Computed values

Crystal, Space group, System, Theory, Result, expt.
LiLa2NbO6, P21/c, -, r2SCAN meta-GGA, mean atomic volume 12.9 Å^3/atom, -
In2GeSe, I-42d, -, r2SCAN+rVV10, total magnetic moment per atom 0.00 μB per atom, -
BaCdBi2, I4/mmm, (118) surface, r2SCAN meta-GGA, work function Φ 3.44 eV, -
SrSbSe2F, P4/nmm, -, HSE06 hybrid DFT, calculated E_g^dir 0.14 eV, -
Ta4Ga2C, C2/m, -, r2SCAN meta-GGA, enthalpy of formation -0.38 eV atom⁻¹, -
cobalt orthovanadate (Co3V2O8), Cmce, -, r2SCAN+U, enthalpy of formation -1.92 eV atom⁻¹, -
tin disulfide (SnS2), R-3m, -, r2SCAN+rVV10, enthalpy of formation -0.52 eV atom⁻¹, "SnS2 (berndtite, P-3m1): formation enthalpy = -40 kcal/mol"
Cu6ZnFe2Si3S12, I-4, -, r2SCAN meta-GGA, mean atomic volume 17.8 Å^3/atom, -
Sc5SiTe4, R-3m, -, r2SCAN+rVV10, mass per unit volume 5.20 g/cc; energy relative to competing phases 13 meV/atom; cohesive energy (E_coh) 4.86 eV atom⁻¹; electronic density of states at the Fermi level N(E_F) 0.49 per eV per atom, -
Co2MnPb, Fm-3m, -, r2SCAN meta-GGA, mean atomic volume 14.0 Å^3/atom, -
Ta4N5, I4/m, -, "Eliashberg theory (on r2SCAN's linear response, with PBEsol's spin-orbit correction)", "Sommerfeld coefficient γ (r2SCAN, SOC-corrected where applicable) 8.57 mJ/(mol K²); anisotropic Eliashberg T_c (r2SCAN, with any spin-orbit correction) 12.4 K; λ_e-ph 1.49; superconducting transition temperature from isotropic Eliashberg theory 11.6 K; relative spread of the superconducting gap over the Fermi surface (r2SCAN, with any SOC correction) 77 %; London magnetic penetration depth of the defect-free crystal (r2SCAN plus any SOC correction) 59 nm", -
Cu2MoO5, C2/m, -, HSE06 hybrid DFT, total magnetic moment per atom 0.00 μB per atom, -
Lu3Pd4, R-3, "wavelength: 633, thickness: 10", "r2SCAN, from the optical spectrum", "ω_p,intra 3.37 eV", -
SrCa2Si6, C2/m, -, r2SCAN meta-GGA, "300 K resistivity of 8-nm-wide square nanowires from r2SCAN, corrected for spin-orbit interaction where applicable 60.0 μΩ-cm; Drude momentum relaxation time of electrons at 300 K in r2SCAN, with any spin-orbit coupling correction included 23.4 fs; ρ_ph(77 K) from Ziman's formula (r2SCAN, with any SOC correction) 3.03 μΩ-cm; bare plasma frequency from the r2SCAN functional, after any correction for spin-orbit effects 2.87 eV; phonon-limited TCR at 300 K (r2SCAN, including any SOC correction) 0.397 % per K; electrical resistivity anisotropy ratio (max/min) 1.67", -
AlSb(BO3)2, R-3, -, r2SCAN meta-GGA, static ε_r 25.1, -
SrMnAsF, P4/nmm, (114) surface, r2SCAN meta-GGA, E_surf 0.84 J/m², -